elementary step HCOOH* → HCO* + OH* over Mo(110) in the presence of 10.7 preadsorbed CO species per nm², 1.12 nm² cell / optB88-vdW//rev-vdW-DF2 (remark: not checked against measurements) / reaction energy with each species adsorbed separately: -0.80 eV
a-In–Ga–Zn–O with cation ratio In:Ga:Zn = 2:1:1, O atom (neighbours Zn at 2.01 Å (which has 4 O), In at 2.15 Å (6 O), In at 2.16 Å (6 O), In at 2.18 Å (5 O); 2.27 Å from the defect) at an O vacancy holding one H (charge +1; as H on metal; the missing O was bonded to 3 In and 1 Zn; nearest metals In at 2.0 Å, Zn at 2.0 Å, In at 2.3 Å, In at 2.4 Å and Ga at 3.2 Å) / r²SCAN (remark: such values missed their lab check; a learned potential made the glass) / electric quadrupole coupling constant C_Q of the O-17 nucleus: -2.57 MHz / electric-field-gradient (EFG) asymmetry η: 0.11
a-In–Ga–Zn–O with cation ratio In:Ga:Zn = 3:1:1, O atom (bonded to 2 In and 1 Ga; to 2 In and 2 Ga without the defect; 2.94 Å from the defect) at interstitial H (charge -1; as a hydroxyl; nearest metals Ga at 2.5 Å, In at 2.7 Å, Ga at 2.7 Å, In at 2.9 Å and Ga at 3.1 Å) / HSE06 on r²SCAN geometries (remark: such values missed their lab check; a learned potential made the glass; it may ionize in a larger cell; metals trap two of the electrons, and in HSE06 such forms are almost never as stable as charge +1; includes a lasting rearrangement of the glass) / electric quadrupole coupling constant C_Q of the O-17 nucleus: 3.62 MHz
wurtzite AlN [P63mc], Ti on Al's site next to Zr on Al's site, charge -1, spin 1/2, about Cs symmetry, nucleus: Al with 4 N at 1.85 to 1.91 Å, 4.08 Å from the atom with the most spin, mean of 2 alike / DD-PBE0 on HSE06 geometries (remark: the ground state is unsure) / ²⁷Al CQ: -2.65 MHz / net spin within the atom's Voronoi cell: 0.024 electrons